Computed values

GGA-PBEsol run on Cs3AuCl2 in I4/mmm, No. 139 finished: CBM effective mass = 0.43 m_e
PBEsol+D3(BJ) run on SrCaMgS3 in C2/c (remark: doubtful) finished: CBM effective mass = 0.38 m_e
r2SCAN+D3(BJ) run on AlNbO4 in Cmmm, No. 65 finished: CBM effective mass = 0.93 m_e
GGA-PBEsol run on Y2W2Se9 in P-1 (remark: doubtful: the gap is so narrow that the bands may be inverted) finished: CBM effective mass = 1.54 m_e
TASK run on GaSc4InN6 in P3m1 finished: CBM effective mass = 0.42 m_e
r2SCAN+D4+SOC run on RbAgZnS2 in C2/c finished: CBM effective mass = 0.22 m_e
DFT-LDA run on InB3N4 in Cm, No. 8 finished: CBM effective mass = 0.38 m_e
r²SCAN run on Fr2LuInI6 in Fm-3m, No. 225 finished: CBM effective mass = 0.36 m_e
BEEF-vdW run on Fr2Ag3Au3S4 in P-1, No. 2 (remark: doubtful) finished: CBM effective mass = 0.55 m_e
optB88-vdW run on NaBaTeF in P4/nmm, No. 129 finished: CBM effective mass = 0.31 m_e
r²SCAN run on CaTa2O6 in C2/m, No. 12 finished: CBM effective mass = 1.22 m_e
TASK run on NaInTe2 in I-42d, No. 122 finished: CBM effective mass = 0.52 m_e